Simulation summary

CuAu-ordered GaP₀.₅As₀.₅ [P-4m2, No. 115] by r2SCAN => V/N 21 Å3/atom
WN [P63mc], at 8 GPa by r2SCAN (remark: doubtful: it includes the strain energy of another functional's geometry) => enthalpy relative to the WC-type phase 93.67 meV/atom
NbHfN₂ [P4/mmm, No. 123] by PET-MAD-S 1.6 (machine-learned potential) => G_H 85.95 GPa, Young's modulus (Voigt–Reuss–Hill average) 230.4 GPa, single-crystal elastic constant C11 381.7 GPa, single-crystal elastic constant C12 252.5 GPa, single-crystal elastic constant C13 93.41 GPa, single-crystal elastic constant C33 527.5 GPa
Co₁₃Fe₄Nd₂ [R3m, No. 160] by PBE => ΔE_f -0.1 eV atom⁻¹
ordered Hg₀.₅Zn₀.₅Se [P3m1, No. 156] by r2SCAN+D3(BJ) (remark: doubtful: it includes the strain energy of another functional's geometry) => ΔE_f -0.5 eV atom⁻¹
cotunnite-type SrH₂ [Pnma, No. 62] by PET-OMat-S (machine-learned potential) => ΔE_f -0.6 eV atom⁻¹; vs observed: formation enthalpy = -179.9 kJ/mol, or -0.6215 eV/atom (298 K)
WReS4 [P-6m2] by r2SCAN+rVV10 => net spin moment 0.2 μB per atom
Mn2SeTe [P-6m2], +1.6% biaxial strain in the (0001) plane, other dimensions held by PBE (remark: doubtful) => DOS near E_F (about ±0.2 eV) 0.059 states/eV per atom
ordered Sc₀.₇₅Al₀.₂₅N [Pm-3m, No. 221] by PET-OMAD-S (machine-learned potential) => V/N 11 Å3/atom
AlInScN₃ [P3m1, No. 156], +0.75% uniaxial strain along [11-20] by r2SCAN (remark: doubtful) => electron effective mass 0.67 m_0
Hf₃SnO₈ [Cmmm, No. 65] by PBE => direction-averaged hole mass m_h (harmonic mean) 1.880 m_0
Ni₃Co₃Mo₂ [Pmmm, No. 47] by PET-OMat-S (machine-learned potential) => ΔE_f 0.0 eV atom⁻¹